Q: What does LAK on r2SCAN geometries give for Sb-doped Si3Ge (P-4m2, 1.04% of Si sites substituted, 3.8×10²⁰ cm⁻³) (ordered-alloy crystal, periodically repeated neutral dopant, C2v site next to 2 Si and 2 Ge, fixed undoped r2SCAN cell, no spin–orbit coupling) (remark: the same calculation in HSE06 missed its lab check; another form is close in energy, and other methods may prefer it; the sampled k-points may miss some valleys)?
A: The optical effective mass for the same electron doping modelled by a uniform neutralising background instead of dopants is 0.440 m0 and the unscreened Drude plasma energy with the dopants replaced by jellium at the same free-electron density is 1.09 eV.

Q: What does HSE06 on r2SCAN geometries give for Ta-substituted cubic SrTiO3 (Pm-3m) ([Ta] = 1.0×10²¹ cm⁻³, 6.25% of Ti sites) (without spin-orbit coupling, periodic arrangement of neutral dopant atoms, undoped bulk r2SCAN cell dimensions) (remark: this method missed its lab check; forms that distort the whole host were lower)?
A: The electron effective mass from the plasma frequency (undoped host, rigid bands, same n) is 0.692 m0 and the rigid-band unscreened plasma energy of the pristine host at equal electron density is 1.45 eV.